DFT results

We ran r2SCAN molecular dynamics on the recoil ejection of NH2 from the surface of Si(100)-(2×1), with one NH2 and one H on each dimer, and every NH2 on the same side of the row (4.814 eV of recoil energy imparted along the outward normal to the entire NH₂ moiety, attached via 1 N–Si bond with its N lying 0.61 Å beneath the topmost atom, 1.18 nm² simulation cell, 0 K, single run) and found that its potential energy gained by the system at time 7.41 fs is 1.33 eV, its potential energy gained by the system at time 16.19 fs is 2.50 eV, its potential energy gained by the system at time 28.19 fs is 3.46 eV and its potential energy gained by the system at time 46.19 fs is 4.02 eV.